Compound, Case, Theory, Remark, Result
isolated slab with 6 metal-atom layers built from bulk P21/c Hf0.5Zr0.5O2 in the (001) orientation, "Hf and Zr ordered on alternate planes, bare slab biaxially strained by +3%", r2SCAN+rVV10, not checked against measurements, mean surface M–(μ_2-O) bond distance 2.05 Å; average q_Bader of surface O bound to 2 cations -1.29 e; mean surface M–(μ_3-O) bond distance 2.10 Å; average q_Bader of surface O bound to 3 cations -1.32 e
"slab model of the orthorhombic Pca21 HfO2 (011) surface (free-standing, 8 cation layers)", "biaxially strained by -1.5%, positive and negative faces capped with OH⁻ and H⁺ respectively, 1 of each per 36 Å² cell, polar axis [001]", r2SCAN+rVV10, not checked against measurements, ⟨d_M–O⟩ for μ_2-O at the negative polar surface 2.04 Å; mean net atomic charge from Bader analysis for oxygen bonded to 2 cations on the face at the negative end of the polarisation -1.31 e; ⟨d_M–O⟩ for μ_3-O at the negative polar surface 2.10 Å; mean net atomic charge from Bader analysis for oxygen bonded to 3 cations on the face at the negative end of the polarisation -1.31 e; average bond length of OH coordinated to 2 cations on the negatively polarized surface 2.18 Å; Bader charge averaged over OH species bonded to 2 cations at the surface with negative bound charge -0.71 e